Ru solute at the Σ3 (112)[1-10] STGB in fcc Rh, on a Rh site at a distance of 3.6 Å from the grain boundary plane, 1 solute atom per 0.71 nm² of boundary by r2SCAN (remark: this method missed its lab check) -> dopant or impurity segregation energy, bulk Rh substitutional site as zero (negative if trapped) 0.03 eV